Compound & Space group & Theory & Remark & Total-energy difference E − E_C2 [meV atom⁻¹] \\
\hline
stishovite (SiO2) & P42/mnm & PBEsol & doubtful: it includes the strain energy of another functional's geometry & 12.25 \\